First-principles data

compound  symmetry  case  theory  remark  result  experiment
CrS2  Pa-3  -  hybrid DFT (HSE06)  -  volume 16.0 Å³/atom  -
SrAgI2Br  C2  -  DFT (r2SCAN)  without LO-TO splitting  highest zone-center phonon frequency 147 cm-1  -
Al3PAsSb  Cm  -  DFT (r2SCAN)  without LO-TO splitting  highest zone-center phonon frequency 421 cm-1  -
MoIrNiZn  I-4m2  -  DFT (r2SCAN)  -  density of states within about 0.2 eV of the Fermi level 0.725 states/eV per atom; mean Fermi velocity 2.771 10⁵ m/s; Drude plasma energy (mean over directions) 4.025 eV; Drude plasma energy (in the basal plane) 4.466 eV; Drude plasma energy (along c) 2.949 eV; resistivity times mean free path, ρλ (mean over directions) 10.87 10⁻¹⁶ Ω m²  -
Al4SiO8  C2/m  -  hybrid DFT (HSE06)  -  computed band gap 6.63 eV  Al4SiO8 (mullite, Pbam): band gap 7.7 eV (single crystal, electron energy loss)
GeSi6C7  I-4m2  -  MGGAC  doubtful  mean electron effective mass 0.30 m_e  -
TaNi2Ag  P4/mmm  in the VNi2Ag lattice  DFT (PBEsol)  doubtful  mean Fermi velocity 4.206 10⁵ m/s  -
CaAuCd3  I4mm  -  PET-OMat-S (machine-learned potential)  -  elastic constant C44 18.98 GPa; Poisson's ratio (Hill average) 0.407  -